* AlTa (P4/mmm, No. 123): DFT-PBEsol volume 16.4 Å³/atom